At the transition-state theory on r²SCAN+rVV10 (no better than guessing on published processes) level, the initial uptake of tricarbonyl(trimethylenemethane)ruthenium after the inhibitor butylphosphonic acid (100 Pa; a full layer wherever it stays) on OH-terminated Cu2O(100) (5.6 bridging groups per nm², a model for native Cu oxide) relative to OH-terminated amorphous SiO2 (4.1 groups per nm²) (precursor at 10 Pa) (remark: this method missed its lab check on sticking probabilities; first steps on ideal surfaces, not a film's selectivity; one patch of a glass that a learned potential made; the reference surface relaxed to a lower form; the slab has a lower form; this approach missed its lab check on selectivity; uptake on SiO2 may be too high; uptake on oxidised Cu may be too low) shows a decades of uptake selectivity, oxidised Cu over SiO2, at 150 °C of -65.0, a decades of uptake selectivity, oxidised Cu over SiO2, at 250 °C of -52.4 and a decades of uptake selectivity, oxidised Cu over SiO2, at 350 °C of -43.9.